Formula & Symmetry & Case & Method & Remark & Result \\
\hline
CaPd & Pm-3m & fixed CaHg cell & PBEsol & - & average nearest-neighbor distance 3.224 Å; ⟨d$_{NN}$⟩ (Pd site, 8-fold coordination) 3.224 Å \\
Pb2GeSiO8 & C2/m & on the lattice of Sn2GeSiO8 & LDA & - & average nearest-neighbor distance 1.829 Å; ⟨d$_{NN}$⟩ (Pb site, 6-fold coordination) 2.088 Å \\
GeSSe & - & ultrathin sheet, in-plane ε$_{xx}$ = ε$_{yy}$ = -1.5% & PBEsol & doubtful: the k-mesh, or the interpolation on it, may be too coarse & average nearest-neighbor distance 2.453 Å; distance between the outermost atomic planes 2.961 Å; shortest bond length from S to its first coordination sphere 2.410 Å; longest S bond length in the first coordination shell 2.410 Å \\
Nb3As & Pm-3n & +3.38% shear strain between [001] and [110] & PBEsol & - & average nearest-neighbor distance 2.610 Å; shortest bond length from As to its first coordination sphere 2.816 Å; longest As bond length in the first coordination shell 2.867 Å \\
ZrWN$_2$ & R-3m & fixed ZrTiN$_2$ cell & PBE & - & average nearest-neighbor distance 2.200 Å; ⟨d$_{NN}$⟩ (W site, 6-fold coordination) 2.184 Å \\
TiPtSi$_2$ & Pmn2$_1$ & ε$_{biax}$ = -3% in the (100) plane, all other strains zero & PBE & - & average nearest-neighbor distance 2.507 Å; shortest bond length from Ti to its first coordination sphere 2.540 Å; longest Ti bond length in the first coordination shell 3.039 Å \\
GeAs$_2$S$_2$Te$_2$ & I-4m2 & fixed GeSb$_2$S$_2$Te$_2$ cell & PBE & - & average nearest-neighbor distance 2.773 Å; ⟨d$_{NN}$⟩ (As site, 6-fold coordination) 2.891 Å \\
VSn$_2$NbSe$_8$ & P2/m & fixed VSn$_2$NbS$_8$ cell & PBE+D3(BJ) & - & average nearest-neighbor distance 2.579 Å; ⟨d$_{NN}$⟩ (Se site, 3-fold coordination) 2.591 Å \\
SnSi$_4$C$_5$ & I-4m2 & ε$_{biax}$ = +1.5% in the (100) plane, all other strains zero & PBE & - & average nearest-neighbor distance 1.949 Å; shortest bond length from Sn to its first coordination sphere 2.154 Å; longest Sn bond length in the first coordination shell 2.160 Å \\
Ca2Pb3Ga3 & P-4m2 & on the lattice of Ca2Pb3Si3 & PBEsol & - & average nearest-neighbor distance 3.142 Å; ⟨d$_{NN}$⟩ (Ga site, 12-fold coordination) 3.183 Å \\
WZrS$_3$Se & - & ultrathin sheet, fixed WMoS$_3$Se cell & PBEsol & - & average nearest-neighbor distance 2.433 Å; distance between the outermost atomic planes 3.434 Å; ⟨d$_{NN}$⟩ (Zr site, 6-fold coordination) 2.511 Å \\
Ru$_3$PtTiSi$_5$ & P4mm & fixed Ru$_3$PtNiSi$_5$ cell & PBE & - & average nearest-neighbor distance 2.525 Å; ⟨d$_{NN}$⟩ (Ti site, 14-fold coordination) 2.798 Å \\